Mg₃TaIr₄ (space group P4/mmm), neutral tantalum vacancy, 32-atom cell by PBEsol -> mean density of states in a window of roughly ±0.4 eV centred on EF 0.464 states/eV per atom
HfCu₂Al (space group P6₃/mmc), (101̄0)-oriented surface, 3.6 Å film by BEEF-vdW -> WF 4.0 eV
SrYSb (space group I4/mmm) by optPBE-vdW (remark: doubtful: it includes the strain energy of another functional's geometry) -> enthalpy of formation -0.9 eV per atom
θ-aluminum(III) oxide (space group C2/m), rhenium substituting for aluminum (4-fold site), 1 in 12 by r²SCAN+D3(BJ)-ATM -> total spin moment per cell 2 μ_B, maximum atom-resolved spin moment 1.085 μ_B
La₄RhPd (space group P4/mcc), (101)-oriented surface, 7.1 Å film by r²SCAN+SOC (remark: doubtful: it includes the strain energy of another functional's geometry) -> specific surface energy 0.8 J m-2
Hf₂PdH₂ (space group I4/mmm), neutral hydrogen vacancy, 25-atom cell by v2-sregTM -> mean density of states in a window of roughly ±0.4 eV centred on EF 0.620 states/eV per atom
NbRh3 (space group Pm-3m), (111) surface, 6.7 Å film by HSE06 -> mean density of states in a window of roughly ±0.2 eV centred on EF 0.723 states/eV per atom
AuBi (space group Fddd), (001)-oriented surface, 11.6 Å film by HSE06 -> mean density of states in a window of roughly ±0.2 eV centred on EF 0.410 states/eV per atom
Ta₂PdSe₆ (space group C2/m) by r²SCAN+D3(BJ) -> mean density of states in a window of roughly ±0.4 eV centred on EF 0.156 states/eV per atom
Ni₃Fe (space group R3̄m), (112̄0)-oriented surface, 4.9 Å film by HSE12s -> magnetization M 1.5 Bohr magnetons per atom
WMo₄S₄Se₆ (space group Cm), 2D slab, 2 layers by r²SCAN+D3(BJ) -> effective mass of electrons 0.47 mₑ
RbTiSe₂ (space group C2/c), (001)-oriented surface, 5.5 Å film by PBEsol+DMFT -> long-time d-shell moment in the paramagnet (maximum over sites) 1.005 μ_B, largest instantaneous d-shell moment m_inst 1.576 μ_B
MnAl₂ (space group Fddd) by PBEsol -> magnetization M 0.3 Bohr magnetons per atom
Ba₂SrAl₂As₄ (space group C2/m) by PBEsol (remark: without LO-TO splitting) -> ω_max(Γ) 364 1/cm
Fr₂SnI₄ (space group I4/mmm), (100)-oriented surface, 12.3 Å film by PBEsol -> specific surface energy 0.1 J m-2
Ru₂CuAl₃ (space group P4/nmm), neutral boron interstitial defect, 24-atom cell by HSE12 -> mean density of states in a window of roughly ±0.4 eV centred on EF 0.238 states/eV per atom
Hf₂Ni (space group I4/mcm) by r²SCAN -> mean density of states in a window of roughly ±0.2 eV centred on EF 0.863 states/eV per atom
Ca₂MgNi₂O₆ (space group Amm2) by HSE06 -> magnetization M 0.2 Bohr magnetons per atom
KMg₂Cd₂As₃ (space group R3̄m), neutral arsenic vacancy (4-fold site), 32-atom cell, from the pure elements by r²SCAN+D3(BJ)-ATM -> ΔEf 2.6 eV
RbO₂ (rubidium hyperoxide) (space group C2/c), (010)-oriented surface, 9.0 Å film by PBEsol -> specific surface energy 0.2 J m-2
Ga₃Bi (space group P6₃/mmc), (0001)-oriented surface, 6.9 Å film by r²SCAN (remark: doubtful) -> mean density of states in a window of roughly ±0.2 eV centred on EF 0.348 states/eV per atom
Zn₃SSeTe (space group Imm2), (100)-oriented surface, 6.1 Å film by r²SCAN -> VBM depth below vacuum 5.5 eV
LiVO₂ (space group I4₁/amd), neutral antisite lithium on the vanadium sublattice, 32-atom cell by r²SCAN (remark: doubtful: the run may have ended in a false, metastable or unconverged electronic or spin state) -> mean density of states in a window of roughly ±0.4 eV centred on EF 0.409 states/eV per atom, degree of spin polarisation around EF 4.22 %, total spin moment per cell 1.781 μ_B, maximum atom-resolved spin moment 1.520 μ_B
Hf₄TaSe₁₀ (space group C2/m), neutral copper interstitial defect, 30-atom cell, from the pure elements by r²SCAN-L (remark: doubtful: it includes the strain energy of another functional's geometry) -> ΔEf 0.6 eV